1. Si–Ge oxidation reaction between HO<sub>2</sub>⁻ and the Si(GeH<sub>3</sub>)F<sub>2</sub>–GeH<sub>3</sub> molecular cluster model of SiGe in aqueous solution, 3 extra explicit H2O, [etchant] = 1 M, multistep oxidation pathway: r²SCAN-D4/SMD//B3LYP-D4 (remark: this method missed its lab check) relative Gibbs energy of the pre-reactive complex (25 °C, separated reactants as zero) 22.9 kJ/mol, Gibbs free energy change for forming the intermediate adduct from the separated reactants at 25 °C -46.0 kJ/mol, G(TS2) − G(separated reactants) at 25 °C (TS2: Ge–O formation, Si–Ge and O–O cleavage, H transfer) -56.1 kJ/mol, relative Gibbs energy of the post-reaction complex (25 °C, separated reactants as zero) -503.3 kJ/mol
2. wurtzite-phase Al<sub>0.67</sub>Sc<sub>0.33</sub>N (0001) layer between two grounded Si-terminated CoSi<sub>2</sub> (111) contacts, 8 cation planes thick, ordered alloy with zigzag chains of the rarer cation, fluorite-type CoSi2 strained to fit the film, abrupt single-domain model: PBEsol on r²SCAN+rVV10 geometries (remark: the same calculation in r2SCAN+rVV10 missed its lab check; an electrode reconstructed; includes any change in the interface's bonding) Φ<sub>n</sub>(P away from electrode) − Φ<sub>n</sub>(P toward electrode) -0.14 eV
3. Al<sub>0.5</sub>Ga<sub>0.5</sub>N grown pseudomorphically on GaN(0001), mean line of the regular N atoms inside the GaN in a stack: r²SCAN ΔSCF on HSE06 geometries (remark: one small model of the interface; the alloy is an ordered stand-in) N 1s binding energy relative to the GaN VBM, calibrated to one measured peak 395.70 eV
4. monoclinic (P21/c) Hf0.5Zr0.5O2 with B on 12.5% of the cation sites and compensating vacancies on 3.12% of the O sites, stress-free, one quasi-random Hf14Zr14B4O62 cell: r²SCAN+rVV10 (remark: not checked against measurements) smallest pseudocubic lattice constant 5.127 Å, second-longest pseudocubic lattice parameter 5.150 Å, longest pseudocubic lattice parameter 5.283 Å
5. gas-phase silylation reaction YCl<sub>3</sub> + Si<sub>2</sub>H<sub>6</sub> → Y(SiH<sub>3</sub>)Cl<sub>2</sub> + SiH<sub>3</sub>Cl: ωB97X-D3(BJ) activation entropy ΔS‡ at 298 K and 1 bar for the singlet pathway from isolated reactants -155.1 J/(mol K), zero-point energy of the singlet transition state relative to the separated reactants 3.2 kJ/mol
6. cubic scandium trialuminide (Pm-3m), hafnium incorporated on the scandium sublattice (Hf<sub>Sc</sub>): DFT-r2SCAN (remark: not checked against measurements) E<sub>sol</sub>(Hf), μ_Hf = E<sub>bulk</sub>(Hf), μ_Sc = E<sub>bulk</sub>(Sc) 0.20 eV
7. anatase TiO<sub>2</sub> with 1 Ti replaced by Te in a supercell of 16 formula units, stress-free, space group P-4m2, the ideal anatase cell's axes a ≤ b, single domain at 0 K and fixed strain: DFT-PBEsol (remark: the same calculation in r2SCAN+rVV10 missed its lab check; functionals give different space groups; the gap is narrow, which makes responses unsure) differential permittivity along b averaged over fields from −1 to +1 MV/cm 81.2, ΔP<sub>b</sub> from 0 to 1 MV/cm (E ∥ b) 7.10 μC cm⁻², energy storage density at 1 MV/cm along b 3.50 J/cm³
8. bare MgO(100), reaction MgCl2(PMe3)* + PMe3(g) → MgCl2(PMe3)2* at a top Mg atom (originally bonded to 5 O), 1.41 nm² cell: RPBE//r²SCAN+rVV10 (remark: not checked against measurements; a state may be metastable) ligand-uptake reaction energy 0.32 eV
9. the aqueous cleavage of the Sb-O bond of Sb(OH)2-OSb(OH)2 (a cluster model of the native oxide of a III-V compound of Sb) by HF with H3O⁺, 3 further explicit waters, etchant at 1 mol/L, its parts already together, an alternative to the lowest path found, associative path: r²SCAN-D4/SMD//B3LYP-D4 (remark: this method missed its lab check; rough, as a constrained structure stands in for a saddle) ΔG‡ at 25 °C (maximum rise in G from the reactants or any prior minimum) 23.6 kJ/mol
10. organosilica glass (SiCOH) with Si:CH3 = 3:2 (model composition Si<sub>27</sub>C<sub>18</sub>O<sub>45</sub>H<sub>54</sub>), reaction Si-CH3 + H2O → Si-OH + CH4 of one molecule with one Si-CH3 bond, single site chosen for a low-energy transition state: bond length 1.83 Å, Si under attack with 3 O and 1 C neighbors, departing C with 3 H and 1 Si neighbors and angles to the bond of 110°, 111° and 113°: r²SCAN on r²SCAN+rVV10 geometries (remark: not checked against measurements; the glass is a bond-switching model) insertion energy of the intact molecule from the gas phase to a site beside the bond in the empty glass -0.26 eV
11. gaseous Co(iPr-amd)2, iPr-amd: N,N'-diisopropylacetamidinato: ωB97M-V//PBE0-D3(BJ) energy of the doublet relative to the quartet 59.5 kJ/mol
12. gas-phase dissociative electron attachment e⁻ + TaF5(PMe3) → TaF5⁻ + PMe3: ωB97M-V//ωB97X-D3(BJ) (remark: not checked against measurements) thermochemical threshold E<sub>th</sub>(0 K) 0.06 eV
13. reaction AlH(CH<sub>3</sub>)<sub>2</sub>F* + RhF<sub>5</sub>* → Al(CH<sub>3</sub>)<sub>2</sub>F* + RhHF<sub>5</sub>* on the Al/Rh-terminated RhAl(110) surface: r²SCAN+rVV10//rev-vdW-DF2 (remark: the same calculation in rev-vdW-DF2 missed its lab check; a pose with a barely broken bond is lower; only an estimate, as no saddle converged; further bonds break past the saddle; the top lies below the separated reactants or products) E<sub>a</sub> relative to separately adsorbed reactants 0.58 eV
14. oxygen vacancy in low-density amorphous InGaZnO<sub>4</sub> (5.24 g/cm³), sample #4 (168 atoms), Fermi level at the CBM, relative to ½O<sub>2</sub>: DD-PBE0 (remark: a learned potential made the glass; not checked against measurements) E<sub>f</sub> + E<sub>m</sub> (lowest formation energy, long-range migration barrier), q = +2 5.26 eV
15. amorphous As2Se3, reaction As-As + H2O → As-OH + H-As of one molecule with one As-As bond, at one 2.57 Å bond picked for a low transition state and for a low product, with the attacked As bonded to 2 Se and 1 As, and the leaving As to 2 Se and 1 As at angles of 97° and 98° to the bond: r²SCAN+rVV10 (remark: a learned potential made the glass; a higher saddle may lie on the way) change in zero-point energy from the isolated gas molecule and empty glass to the transition state -0.07 eV
16. Pca2₁ Hf<sub>0.5</sub>Zr<sub>0.5</sub>O<sub>2</sub> with 3.12% Ca on cation sites, compensated by vacancies on 1.56% of O sites, film orientation (111), +1% biaxial strain, Zr<sub>16</sub>Hf<sub>15</sub>CaO<sub>63</sub> simulation cell, one quasi-random structure: HSE06 on r²SCAN+rVV10 geometries (remark: not checked against measurements) calculated VBM–CBM gap (counting any defect levels) 5.09 eV